GGA-PBE gives In<sub>3</sub>GaP<sub>2</sub>As<sub>2</sub> [R3m, No. 160] an elastic constant C44 of 26.99 GPa, a Poisson's ratio (Hill average) of 0.269, a Vickers hardness (empirical estimate) of 4.629 GPa, a longitudinal speed of sound in a polycrystal of 4.451 km/s, a transverse speed of sound in a polycrystal of 2.502 km/s and an elastic Debye temperature of 277.9 K. LDA predicts that In2GaSb3 [I-4m2] (remark: doubtful) has an elastic constant C44 of 31.35 GPa, a Poisson's ratio (Hill average) of 0.292, a Vickers hardness (empirical estimate) of 3.578 GPa, a longitudinal speed of sound in a polycrystal of 3.726 km/s, a transverse speed of sound in a polycrystal of 2.020 km/s and an elastic Debye temperature of 212.1 K.